Task: estimate the PBEsol ΔSCF on r²SCAN+rVV10 geometries result for a surface Zn atom (bonded to 3 O, and to C of the adsorbate; 0.3 Å above the adsorbate-free surface's top heavy atom) beside the adsorbed product of the step AlMe2(OiPr) → AlMe(OiPr)* + Me* on wurtzite (B4) ZnO with a bare (10-10) surface (coverage 0.75 per nm²) (remark: its lab check passed, but had no case like this; its calibration, in a metal, may not carry over; the product may have lower forms).
Answer: Zn 2p3/2 core-level binding energy (CLBE, from the surface's pre-adsorption vacuum level, aligned to one measured peak) 1025.99 eV

Q: What does PBEsol ΔSCF on r²SCAN+rVV10 geometries give for a Zn atom (bonded to 2 C, and to 2 Cu of the surface) of intact adsorbed ZnEt2 on bare Cu(111) (coverage 0.67 per nm²) (remark: its lab check passed, but had no case like this; its calibration, in a metal, may not carry over; at best metastable, as a reacted form is lower)?
A: The Zn 2p3/2 core-level binding energy relative to E_F (calibrated against one experimental peak) is 1021.15 eV.

Task: estimate the HSE06 ΔSCF on r²SCAN+rVV10 geometries result for a surface Zn atom (bonded to 4 O; 2.5 Å below the adsorbate-free surface's top heavy atom) beside the adsorbed product of the step O-AlEt2* + H2O → O-AlEt(OH)* + C2H6 (earlier: AlEt3 monomer binds at O-H and loses Et as C2H6) on amorphous InGaZnO₄ surface at a coverage of 6.9 OH per nm² (coverage 0.86 per nm²) (remark: its lab check passed, but had no case like this; one small patch, and a learned potential made the glass; the surface is metastable, as it has a lower form; its calibration, in a metal, may not carry over; the product may have lower forms).
Answer: Zn 2p3/2 core-level binding energy (CLBE, from the surface's pre-adsorption vacuum level, aligned to one measured peak) 1026.12 eV

Q: What does r²SCAN ΔSCF on r²SCAN+rVV10 geometries give for a Zn atom (bonded to 3 O of the surface) of the adsorbed product of the step O-H* + O-ZnEt* → (O)2Zn* + C2H6 (earlier: ZnEt2 binds at O-H and loses Et as C2H6) on hydroxyl-terminated α-Al₂O₃(0001) at a bridging OH coverage of 15.3 nm⁻² (coverage 0.73 per nm²) (remark: its lab check passed, but had no case like this; its calibration, in a metal, may not carry over; the product may have lower forms)?
A: The Zn 2p3/2 core-level binding energy (CLBE, from the surface's pre-adsorption vacuum level, aligned to one measured peak) is 1025.78 eV.